Compound & Symmetry & Method & Heat of formation [eV atom⁻¹] \\
\hline
NiIBr & I4/m & r2SCAN+rVV10 & -0.5 \\
PbCl2-type BaBrCl & Pnma & r2SCAN+rVV10 & -2.7 \\
Ba$_3$MoO$_6$ & Fm$\bar{3}$m & PBE & -2.5 \\
Th2InGa2 & P4/mbm & r²SCAN & -0.6 \\
Mn$_3$Pd$_3$Ge$_2$ & P$\bar{6}$2m & r²SCAN & -0.3 \\
ZnAlPSe & Pmc2$_1$ & r²SCAN & -0.8 \\
UIrGe & Pnma & r²SCAN & -0.8 \\
K$_2$Co$_2$O$_5$ & R$\bar{3}$m & r2SCAN+U & -1.2 \\